r2SCAN predicts that a Ga atom (bonded to 4 O; 2.78 Å from the defect) at an O vacancy (charge +2; the missing O was bonded to 3 In and 1 Ga; nearest metals In at 2.0 Å, In at 2.2 Å, Ga at 2.8 Å, In at 2.8 Å and In at 3.5 Å) in amorphous InGaZnO4 (cooled at 270 K/ps) (remark: such values missed their lab check; a learned potential made the glass; the structure isn't a minimum in HSE06; includes a lasting rearrangement of the glass) has a ⁷¹Ga quadrupole coupling constant (C_Q) of 21.3 MHz and a η_Q of 0.81.